Computed values

anti-Ruddlesden-Popper Ca4Sb2O, (001) biaxial strain, ε∥ = -3%, ε⊥ = 0 by PET-OMat-S (machine-learned potential) (remark: without LO-TO splitting) -> highest zone-center phonon frequency 398 cm-1
ordered Ta0.5Nb0.5N (space group #187) by GGA-PBE (remark: doubtful) -> density of states within about 0.2 eV of the Fermi level 0.071 states/eV per atom